PET-OMAD-S (machine-learned potential) predicts that ZrCoSi [No. 62] ((100)-plane biaxial strain: -1.5%) has an energy relative to the unstrained cell of 6.769 meV/atom and a mean in-plane stress, positive in tension of -4.860 GPa.
MEAM (force field) predicts that MoPt₃ [No. 221] ((001)-plane biaxial strain: +1.5%) has an energy relative to the unstrained cell of 3.795 meV/atom and a mean in-plane stress, positive in tension of 2.602 GPa.
PET-OMAD-S (machine-learned potential) gives Al₃B₄P₅As₂ [No. 44] a formation energy of -0.2 eV/atom.
TM gives CdPd5Zn2 [P42/mmc] (remark: doubtful: it includes the strain energy of another functional's geometry) a formation energy of -0.4 eV/atom.